r²SCAN run on MoCo5 [Cmmm], +3% biaxial strain in the (100) plane finished: lattice parameter a = 3.386 Å, b-axis length = 11.26 Å, lattice parameter c = 3.639 Å, crystal density = 9.349 g/cc, ⟨dNN⟩ = 2.463 Å, min. Mo–1NN distance = 2.485 Å
HSE06+D3 run on CO2 [Pnma] (remark: doubtful: two programs disagree under rVV10) finished: lattice parameter a = 9.183 Å
PBEsol run on UAs2 [P4/nmm] finished: lattice parameter a = 3.909 Å, lattice parameter c = 7.918 Å, crystal density = 10.64 g/cc, ⟨dNN⟩ = 2.803 Å [observed: a = 3.954, c = 8.116 Å (Cu2Sb type (C38), X-ray powder diffraction)]
r²SCAN run on Sn3Cu2Ag2Pd5 [Imm2] finished: lattice parameter a = 3.992 Å, b-axis length = 11.95 Å, lattice parameter c = 8.201 Å, crystal density = 10.45 g/cc, ⟨dNN⟩ = 2.731 Å, min. Ag–1NN distance = 2.761 Å
r²SCAN run on Cu2SrSiTe4 [I222] finished: lattice parameter a = 7.024 Å, b-axis length = 7.911 Å, lattice parameter c = 8.541 Å, crystal density = 5.271 g/cc, ⟨dNN⟩ = 2.623 Å
PBEsol run on CdO [P6_3mc] finished: lattice parameter a = 3.606 Å, lattice parameter c = 11.59 Å, crystal density = 6.533 g/cc, ⟨dNN⟩ = 2.195 Å, min. Cd–1NN distance = 2.194 Å, maximum first-shell bond length around cadmium = 2.208 Å [observed: CdO (cubic, Fm-3m): density 8.15 g/cm³ (298 K)]
PBEsol run on Al3Co4Si [P4/mmm] finished: lattice parameter a = 2.795 Å, lattice parameter c = 11.31 Å, crystal density = 6.481 g/cc, ⟨dNN⟩ = 2.405 Å, min. Si–1NN distance = 2.362 Å, maximum first-shell bond length around silicon = 2.362 Å
HSE06 run on MgCd6S7 [R3m], +1.5% biaxial strain in the (0001) plane finished: lattice parameter a = 4.209 Å, lattice parameter c = 69.89 Å, crystal density = 4.289 g/cc, ⟨dNN⟩ = 2.541 Å, min. Cd–1NN distance = 2.556 Å, maximum first-shell bond length around cadmium = 2.563 Å